When Si: silicon with 3 P added and 4 Si removed, in charge state +1, structure f8c87c is calculated with r²SCAN, the E − E_initial is -2.38 eV.
When HfO2: monoclinic HfO2 with 1 F, 3 O and 1 Si added, and 1 Hf removed, in charge state −1, structure 1774ff is calculated with PBEsol, the E − E_initial is 1.26 eV.